First-principles data

Q: What does PW91 give for a (100)-oriented t-hafnium oxide surface (t_film = 5.4 Å) (remark: doubtful: it includes the strain energy of another functional's geometry)?
A: The γ_surf is 1.8 J m⁻².

Q: What does r²SCAN give for a (100)-oriented In5P3Bi2 surface [I-4m2] (t_film = 4.4 Å) (remark: doubtful: it includes the strain energy of another functional's geometry)?
A: The γ_surf is 0.4 J m⁻².

Task: estimate the GGA-PBE result for the (11-20) surface of HfMoN2 [P-6m2] (8.9 Å film).
Answer: γ_surf 2.0 J m⁻²

Task: estimate the PET-OMat-S (machine-learned potential) result for a (010)-oriented CdHg2Zn2Te5 surface [Imm2] (t_film = 4.5 Å).
Answer: γ_surf 0.1 J m⁻²

Task: estimate the SevenNet-l3i5 (machine-learned potential) result for the (010) surface of HfMo [Cmmm] (7.4 Å film).
Answer: γ_surf 1.2 J m⁻²

Experiment gives SiO2 (phase not stated) a mean surface energy of 0.3 J/m².
Q: What does PET-OMat-S+D3(BJ) (machine-learned potential) give for the (110) surface of SiO2 [I-4] (6.2 Å film)?
A: The γ_surf is 1.7 J m⁻².

When Bi (phase not stated) is measured, the mean surface energy is 0.521 J/m² (512 K, in vacuum or argon).
Task: estimate the PET-OMat-S (machine-learned potential) result for a (11-20)-oriented rhombohedral bismuth surface [R-3m] (t_film = 13.6 Å).
Answer: γ_surf 0.4 J m⁻²

Task: estimate the LDA result for a (11-20)-oriented MnFeNi surface [P3m1] (t_film = 3.6 Å) (remark: doubtful: it includes the strain energy of another functional's geometry).
Answer: γ_surf 3.5 J m⁻²

Q: What does PET-OMat-S (machine-learned potential) give for the (100) surface of Pd2GeSi [Pmn21] (3.5 Å film)?
A: The γ_surf is 1.0 J m⁻².

Task: estimate the GGA-PBE result for a (100)-oriented TaW surface [Cmmm] (t_film = 8.0 Å) (remark: doubtful: it includes the strain energy of another functional's geometry).
Answer: γ_surf 3.4 J m⁻²

Q: What does PBE+D3 give for a (100)-oriented GaAl4As5 surface [I-4] (t_film = 13.5 Å) (remark: doubtful: it includes the strain energy of another functional's geometry)?
A: The γ_surf is 1.4 J m⁻².

Task: estimate the PW91 result for the (11-20) surface of TaPbSe2 [P-6m2] (8.5 Å film) (remark: doubtful: it includes the strain energy of another functional's geometry).
Answer: γ_surf 0.8 J m⁻²

Q: What does PBEsol+U give for the (100) surface of Sr2TiSnO6 [I4/m] (5.6 Å film) (remark: doubtful: it includes the strain energy of another functional's geometry)?
A: The γ_surf is 1.2 J m⁻².

Q: What does MACE-MPA-0 (machine-learned potential) give for a (001)-oriented La2SO6 surface [C2/c] (t_film = 11.9 Å)?
A: The γ_surf is 0.9 J m⁻².

Task: estimate the r²SCAN+rVV10 result for the (11-20) surface of LaY3O6 [P3m1] (5.6 Å film).
Answer: γ_surf 1.6 J m⁻²

Q: What does MEAM (force field) give for the (111) surface of CuNi3 [Pm-3m] (10.1 Å film)?
A: The γ_surf is 1.4 J m⁻².